DD-r2SCAN run on ZrHfO₄ (Pc, monoclinic), zirconium–oxygen divacancy (V_Zr–V_O), at an O site coordinated by 2 Hf and 1 Zr (mean distance 2.11 Å), magnetic moment 1 μB in charge state +1 and 0 μB in charge state 0, metastable configuration in charge state 0 finished: (+/0) level relative to the valence band maximum = 1.90 eV, (+/0) level's depth below the conduction band minimum = 4.43 eV
PBE0-D3(BJ) on r2SCAN+rVV10 geometries run on amorphous H₁₂Si₁₀₈ (a-Si:H, 10 at.% H), reaction Si-Si + HCl → Si-Cl + H-Si of one molecule with one Si-Si bond, at one representative 2.41 Å bond, attacked Si coordinated to 4 Si, leaving Si coordinated to 4 Si at 90°, 107° and 118° to that bond (remark: barely checked against measurements; a learned potential made the glass; other bonds change too; probably about 0.2 eV too low, to judge by coupled cluster on molecules; the highest of 2 saddles) finished: activation energy E_a from the lowest-energy pre-reaction state at the bond = 0.31 eV
transition-state theory with Eckart tunneling on PBE0-D3(BJ)//ωB97X-D3(BJ) run on the gas-phase protolysis Ti(N(CH3)2)3Cp + HCOOH → Ti(N(CH3)2)2(HCOO)Cp + HN(CH3)2 (remark: the same calculation in ωB97M-V missed its lab check on rates; a lower saddle may exist; overstated, as the saddle lies below the reactants) finished: log₁₀ of the rate coefficient in cm³ molecule⁻¹ s⁻¹ at 100 °C in the high-pressure limit = -9.9, log₁₀ of the rate coefficient in cm³ molecule⁻¹ s⁻¹ at 200 °C in the high-pressure limit = -11.1, log₁₀ of the rate coefficient in cm³ molecule⁻¹ s⁻¹ at 300 °C in the high-pressure limit = -12.0, log₁₀ of the rate coefficient in cm³ molecule⁻¹ s⁻¹ at 400 °C in the high-pressure limit = -12.6
PBEsol ΔSCF on r2SCAN+rVV10 geometries run on Ru(0001), with a quarter layer of O in hcp hollows (2×2), C atom (in a molecule with no bond to the surface; bonded to 3 H and Si; C-Si 1.87 Å) of intact adsorbed SiMe3(OEt), coverage 0.99 per nm² (remark: not checked against measurements) finished: core-level C 1s binding-energy shift (relative to C bonded to 3 H and Si in gaseous SiMe3(OEt), 1.86 Å from its heavy neighbour, after adding the adsorbate-free surface's work function) = -0.74 eV
DFT-r2SCAN run on amorphous Ga-Zn oxide (Ga:Zn = 1:5), Ga atom (with a share of the trapped electrons; neighbours O at 1.87, 1.88 and 1.94 Å; nearest metal Zn at 2.44 Å; 1.55 Å from the defect) at an O vacancy (charge 0; the missing O was bonded to 1 Ga and 3 Zn; nearest metals Ga at 1.5 Å, Zn at 1.6 Å, Zn at 2.7 Å, Zn at 2.8 Å and Zn at 3.1 Å) (remark: a learned potential made the glass) finished: defect-induced increase in the s-electron population of the atom's sphere = 0.10
RPBE//rev-vdW-DF2 run on reaction RhCp(CO)2* → RhCp(CO)* + CO* on Rh(211) precovered with 7.9 O per nm², 1.78 nm² of surface per periodic cell (remark: the layer rearranges into a higher form than its reference, and a lower one may exist; an adsorbate's ring lies on the surface, and has nearly left its metal; the barrier may be too high, as the path starts above the reactants' lowest state; the reactant is unbound in this method, so this means little) finished: activation barrier relative to the adsorbed reactant = 0.64 eV
G0W0@ωB97X-D3(BJ)//ωB97X-D3(BJ) run on gaseous Ru(EtCp)2, name: bis(ethylcyclopentadienyl)ruthenium (remark: not checked against measurements) finished: binding energy of occupied level 13 counted down from the HOMO, degenerate levels counted once = 13.9 eV, binding energy of occupied level 14 counted down from the HOMO, degenerate levels counted once = 14.5 eV, binding energy of occupied level 15 counted down from the HOMO, degenerate levels counted once = 15.1 eV, binding energy of occupied level 16 counted down from the HOMO, degenerate levels counted once = 15.6 eV, binding energy of occupied level 17 counted down from the HOMO, degenerate levels counted once = 16.6 eV, binding energy of occupied level 18 counted down from the HOMO, degenerate levels counted once = 17.5 eV
r2SCAN on r2SCAN+rVV10 geometries run on amorphous SiO₂ (OH/Si = 1/6, modeled as Si₃₆O₇₅H₆), reaction Si-O + HBr → Si-Br + H-O of one molecule with one Si-O bond, representative scissile bond of 1.59 Å, attacked Si center 4-fold coordinated by O, departing O 2-fold by Si with a bond angle of 172° (remark: not checked against measurements; the glass is a bond-switching model) finished: pre-reaction complex (PRC) formation energy from the free gas molecule and the empty glass host = 0.82 eV
DFT-r2SCAN run on amorphous oxide of In and Ga in the atomic ratio 1:2, O atom (bonded to 1 In and 2 Ga; to 2 In and 1 Ga without the defect; 1.89 Å from the defect) at an O vacancy holding one H (charge +1; as H on metal; the missing O was bonded to 3 Ga; nearest metals Ga at 1.9 Å, Ga at 1.9 Å, Ga at 2.6 Å, In at 3.2 Å and Ga at 3.3 Å) (remark: such values missed their lab check; a learned potential made the glass) finished: ¹⁷O quadrupole coupling constant (C_Q) = 5.71 MHz, asymmetry parameter η of the electric field gradient tensor = 0.45
harmonic transition-state theory on rev-vdW-DF2 run on surface reaction CH₃CH* → CH₃* + CH* on θ-phase CuAl₂(101) (Al/Cu termination) (remark: this method missed its lab check on barriers; the surface itself rearranges) finished: lg(k_fwd/s⁻¹) at 200 °C = -3.9, lg(k_fwd/s⁻¹) at 300 °C = -1.0, lg(k_fwd/s⁻¹) at 400 °C = 1.1, base-10 logarithm of the per-site reverse rate constant in s⁻¹ at 300 °C and unit coverages = -0.7
DD-PBE0 on HSE06 geometries run on monoclinic ZrO₂ (P2₁/c, monoclinic), rhodium at the zirconium position (Rh_Zr), charge 0, spin 1/2, about C1 symmetry, nucleus: O with 1 Rh at 2.08 Å and 3 Zr at 2.18 to 2.30 Å, 2.08 Å from the atom with the most spin finished: Fermi contact hyperfine coupling a_iso of ¹⁷O = -6.20 MHz, ¹⁷O dipolar hyperfine coupling T (A∥ = a_iso + 2T) = -6.88 MHz, ¹⁷O NQCC = -3.67 MHz, spin density integrated over the atom's Voronoi cell = 0.036 electrons
r2SCAN with HSE06 band edges run on Si₂CN₄ (Aea2, orthorhombic), iron at an interstitial site (Feᵢ), at Δμ(Fe) = -0.31 eV vs. the element (remark: a lower state may be missing; the host itself is unstable; the chemical potentials are unsure; an unsure finite-size correction; not checked against measurements) finished: defect formation energy ΔH_D,q (q = +3, E_F = E_V) = -1.38 eV, defect formation energy ΔH_D,q (q = -3, E_F = E_V) = 16.69 eV, defect formation energy ΔH_D,q (q = -4, E_F = E_V) = 23.37 eV
r2SCAN ΔSCF on r2SCAN+rVV10 geometries run on bare β-Ga2O3(010), C atom (in C4F5; bonded to F and 2 C, and to Ga of the surface) of reacted hexafluorobutadiene (split into F (on Ga) and C4F5 (on Ga and O)), coverage 0.73 per nm² (remark: its lab check passed, but had no case like this; the surface is metastable, as it has a lower form; other products may be lower) finished: C 1s binding energy (referenced to the vacuum level of the adsorbate-free surface, calibrated to one measured line) = 292.54 eV
r2SCAN ΔSCF on r2SCAN+rVV10 geometries run on clean β-Si₃N₄(0001) surface, N atom (bonded to 2 C and Zr, and to Si of the surface; one of 3 alike) of intact adsorbed Zr(NEtMe)4, adsorbed at an areal density of 0.67/nm² (remark: not checked against measurements; the surface is metastable, as it has a lower form; partly dissociated, with a bond stretched by over 18%) finished: N 1s photoemission binding-energy shift ΔE_b from the N site bonded to 2 C and Zr in an isolated TEMAZr molecule = 1.86 eV, initial-state part of the N 1s shift (relative to N bonded to 2 C and Zr in gaseous Zr(NEtMe)4) = 2.77 eV, final-state (screening) part of the N 1s shift (relative to N bonded to 2 C and Zr in gaseous Zr(NEtMe)4) = -0.91 eV
RPBE run on In at the coincidence interface of Ru(0001) with bcc Ta(110), one solute atom per 0.76 nm², matched at 6:5 surface cells, rotated by 19.5°, Ta strained by 0.2% and -1.8% (remark: the same calculation in r2SCAN missed its lab check; an idealized interface, with no sites tried inside the Ta; the conductor would break within itself first) finished: solute-induced change in the work of separation per solute atom in the Rice-Wang model, solute on the Ta side after fracture (negative = embrittling) = -1.30 eV
DFT-r2SCAN run on amorphous oxide of Ga and Zn in the atomic ratio 5:1, Ga atom (bonded to 4 O; 2.58 Å from the defect) at an O vacancy (charge 0; the missing O was bonded to 3 Ga; nearest metals Ga at 1.2 Å, Ga at 1.7 Å, Ga at 2.6 Å, Ga at 3.1 Å and Ga at 3.1 Å) (remark: such values missed their lab check; a learned potential made the glass; includes a lasting rearrangement of the glass) finished: ⁷¹Ga C_Q = -25.3 MHz, asymmetry parameter η of the electric field gradient tensor = 0.43
HSE06 on r2SCAN geometries run on amorphous oxide of In and Zn in the atomic ratio 5:1, Zn atom (bonded to 4 O; 3.24 Å from the defect) at interstitial H (charge -1; as a hydroxyl; nearest metals In at 2.4 Å, In at 2.7 Å, In at 2.8 Å, In at 2.8 Å and Zn at 3.2 Å) (remark: such values missed their lab check; a learned potential made the glass; it may ionize in a larger cell; metals trap two of the electrons, and in HSE06 such forms are almost never as stable as charge +1; includes a lasting rearrangement of the glass) finished: ⁶⁷Zn C_Q = -24.0 MHz
r2SCAN+rVV10 run on pristine Ag(111) slab, band of the antisymmetric C-H stretch of CH3 bonded to N (4 modes per cell) at the reacting site after the step SiMe3(NMe2) → SiMe3* + NMe2*, cell covering 1.2 square nanometres (remark: the product may have lower forms) finished: average length of the stretching bonds = 1.102 Å, interatomic force constant along the bond axis, from the Cartesian Hessian = 26.9 eV/Å²
r2SCAN+rVV10 run on H-terminated Si(110) (one H per surface Si atom), etch step (*Si)(*SiH)2Si• + FNO(g) → (*Si)(*SiH)2SiF + NO(g) (the dangling bond taking F from FNO), computational cell spanning 1.25 nm² in the surface plane (remark: its k-points omit Γ, so the gap may be too wide) finished: slab HOMO energy vs. vacuum before the reaction step = -5.07 eV, slab LUMO energy vs. vacuum before the reaction step = -3.87 eV
transition-state theory on HSE06-D3(BJ)//r2SCAN+rVV10 run on α-cristobalite SiO₂(101) surface with 4.9 single silanol groups/nm², reaction O-H* + InEt3 → O-InEt2* + C2H6 (first ligand exchange), calculated in a cell of 1.63 square nanometers (remark: r2SCAN+rVV10 missed its lab check on barriers) finished: log10 of the rate constant (s⁻¹) for reaction from the adsorbed state at 100 °C = 5.6, log10 of the rate constant (s⁻¹) for reaction from the adsorbed state at 200 °C = 7.0, log10 of the rate constant (s⁻¹) for reaction from the adsorbed state at 300 °C = 8.0, log10 of the rate constant (s⁻¹) for reaction from the adsorbed state at 400 °C = 8.6
r2SCAN+rVV10 run on monoclinic P21/c Hf₀.₅Zr₀.₅O₂ (001) sandwiched between O-terminated IrO₂(100) electrodes under short-circuit conditions, 8 cation planes thick, ordered alloy, clamped to the polar phase's lattice, twofold axis a along the polar phase's long axis, rutile IrO2 strained to fit the film, abrupt single-domain model, planes counted from an interface, mean of both sides (remark: not checked against measurements) finished: N(E_F) in cation plane 1 = 0.042 per eV per cation, N(E_F) in cation plane 2 = 0.0016 per eV per cation, N(E_F) in cation plane 3 = 0.00016 per eV per cation, N(E_F) in cation plane 4 = 1.04e-05 per eV per cation
DFT-r2SCAN run on amorphous oxide of In and Zn in the atomic ratio 1:5, Zn atom (bonded to 4 O; 3.24 Å from the defect) at an O vacancy holding one H (charge +1; as H on metal; the missing O was bonded to 2 In and 2 Zn; nearest metals Zn at 1.9 Å, In at 2.2 Å, In at 2.4 Å, Zn at 2.7 Å and Zn at 3.6 Å) (remark: not checked against measurements; a learned potential made the glass; without the cell's charged background, about 0.2 eV higher per unit of positive charge; with the core hole its sign may differ) finished: initial-state ΔBE(Zn 1s) vs. the Zn mean in the defect-free film = 0.21 eV, initial-state Zn 1s core-level binding energy shift relative to the same atom in the defect-free structure = -0.02 eV
TASK run on substitutional Mg at the Ga dangling-bond site (three N neighbours) near the interface between Si₃N₄ and the polar faces of GaN, 0.6 Å into the GaN from its (0001) gallium-face interface with Si₃N₄ (interface 1) (remark: one site in one model; a metastable level in HSE06; the defect moves or rebonds away from this site; the same calculation in HSE06 missed its lab check) finished: -1/-2 CTL relative to the GaN VBM = 2.59 eV
r2SCAN ΔSCF on HSE06 geometries run on HfO₂/SiO₂/Si(001), O atom (bonded to 2 Si at 1.61 Å with an angle of 134°; 2.6 Å from the defect's centre; 1.3 Å into the amorphous SiO2 from the Si/SiO2 interface at the channel's upper face) at interstitial O (charge 0; 0.8 Å into the Si from the Si/SiO2 interface at the channel's upper face) in a stack (remark: atoms' shifts narrowly missed their lab check; one small model of the interface) finished: ΔE_B(O 1s) relative to the average inside the defect-free amorphous SiO₂ on the upper channel surface = -0.36 eV